Q: What does r2SCAN give for chalcopyrite-type BeSiP2?
A: The volumetric mass density is 2.46 g/cm³ and the energy relative to competing phases is -153 meV/atom.